tetragonal C2NScZr2 [No. 139] was studied in the learned potential PET-MAD, at its own relaxed structure and not DFT's, where its volume after relaxation with a machine learning potential equals 12.60 Å3/atom, its MLFF-predicted E_form after MLFF relaxation equals -1.359 eV atom⁻¹ and its energy relative to competing phases from a machine-learning potential at its own optimized geometries equals 45 meV atom⁻¹.
Hg3Zn4 [R-3m] was studied in the learned potential PET-MAD, at its own relaxed structure and not DFT's, where its volume after relaxation with a machine learning potential equals 19.80 Å3/atom, its MLFF-predicted E_form after MLFF relaxation equals 0.055 eV atom⁻¹ and its energy relative to competing phases from a machine-learning potential at its own optimized geometries equals 55 meV atom⁻¹.
Within the learned potential PET-MAD, at its own relaxed structure and not DFT's, orthorhombic BiSnSr [No. 63] is found to have a volume after relaxation with a machine learning potential of 34.10 Å3/atom, a MLFF-predicted E_form after MLFF relaxation of -0.594 eV atom⁻¹ and an energy relative to competing phases from a machine-learning potential at its own optimized geometries of 98 meV atom⁻¹.
Within the learned potential PET-MAD, at its own relaxed structure and not DFT's, hexagonal LiSi5Th3 [No. 189] is found to have a volume after relaxation with a machine learning potential of 19.94 Å3/atom, a MLFF-predicted E_form after MLFF relaxation of -0.496 eV atom⁻¹ and an energy relative to competing phases from a machine-learning potential at its own optimized geometries of 152 meV atom⁻¹.